First-principles data

BaGeAs2O8 (space group C2/m, monoclinic) / SevenNet-l3i5 (machine-learned potential) / bulk modulus 58 GPa
AsS2 (space group P6_3/mmc, hexagonal) / MS0 / density of states within about 0.2 eV of the Fermi level 0.550 states/eV per atom
Cu3Pt5 (space group Cmmm, orthorhombic) / MACE-MPA-0 (machine-learned potential) / lowest optical phonon at the zone centre (negative if imaginary) 59.89 cm⁻¹
Cd6S2SeTe3 (space group P3m1), -2.4% biaxial strain in the (10-10) plane / PET-MAD-S 1.6+D3(BJ) (machine-learned potential) / energy relative to the unstrained cell 6.921 meV/atom / mean in-plane stress, positive in tension -1.524 GPa
RhMnZrGe (space group F-43m, cubic), constrained to the TiMnRhGe lattice / DFT (r2SCAN) / shear modulus (Hill average) 129.1 GPa / Young's modulus (Hill average) 340.8 GPa / elastic constant C11 489.4 GPa / elastic constant C12 228.7 GPa / elastic constant C44 128.2 GPa
PbAlAg2La (space group I4mm, tetragonal), I4mm configuration, 100% heteroatomic pairs / DFT-PBEsol / density of states within about 0.4 eV of the Fermi level 0.410 states/eV per atom
C8H7BrO2Ru (space group P-1, triclinic) / DD-RSH-CAM+SOC / calculated band gap 5.72 eV
In3BAs2Sb2 (space group Pmm2, orthorhombic) / DFT-PBEsol / density 5.774 g/cm³ / mean distance to the nearest neighbour 2.544 Å / lattice constant a 4.158 Å / lattice constant b 4.190 Å / lattice constant c 12.36 Å / mean distance from the B site to its 4 nearest neighbours 2.355 Å
epsilon-SnAg3 (space group Pmmn, orthorhombic), ε_biax = +2% in the (100) plane / DFT-PBEsol / mean in-plane stress, positive in tension 2.217 GPa
CuMo2Al3 (space group P4/mmm, tetragonal), constrained to the Ti3Mo2Cu lattice / HISS / density of states within about 0.2 eV of the Fermi level 0.365 states/eV per atom / elastic constant C33 58.21 GPa / elastic constant C44 53.38 GPa
RhAuMnHf (space group F-43m, cubic) / PET-OMat-S (machine-learned potential) / volume 17.0 Å³/atom
ScY6GaN8 (space group P3m1) / DFT-PBEsol / onset of strong absorption (10 per μm) 2.265 eV / reflectance at 589 nm 26.16 % / refractive index at 589 nm 3.041 / extinction coefficient at 589 nm 0.381 / refractive index at 193 nm 2.306 / extinction coefficient at 193 nm 1.446